Task: estimate the r2SCAN result for Ta3Nb2Ir15 [R-3m].
Answer: cell volume per atom 15 A^3/atom

Task: estimate the r2SCAN+rVV10 result for AgF₂MoO₄P [P1̄].
Answer: cell volume per atom 13 A^3/atom

Task: estimate the r2SCAN+rVV10 result for SiSn₂Te₆ [Cm].
Answer: cell volume per atom 32 A^3/atom

Q: What does r2SCAN+rVV10 give for Fe2AlSbS5 [P21]?
A: The cell volume per atom is 16 A^3/atom.

Q: What does r2SCAN give for Ge₂LiRb₃Si₂ [Pnma]?
A: The cell volume per atom is 32 A^3/atom.

Task: estimate the r2SCAN result for LaO₂₄Sr₇Ti₂V₆ [R3̄m].
Answer: cell volume per atom 12 A^3/atom

Q: What does r2SCAN give for BaCoGaN₂ [R3̄m]?
A: The cell volume per atom is 18 A^3/atom.

Task: estimate the r2SCAN+U result for AlFeIn₂O₆ [P6̄m2].
Answer: cell volume per atom 11 A^3/atom

Task: estimate the r2SCAN result for Mg₃O₅Zr [C2/m] (no spin).
Answer: cell volume per atom 11 A^3/atom

Q: What does PBEsol give for AgC₅Co₂Ti₅ [Pmma]?
A: The cell volume per atom is 11 A^3/atom.

Task: estimate the r2SCAN result for Cr2C [P-3m1] (no spin).
Answer: cell volume per atom 10 A^3/atom

Task: estimate the r2SCAN result for In₂O₆Ru [I4̄2m].
Answer: cell volume per atom 13 A^3/atom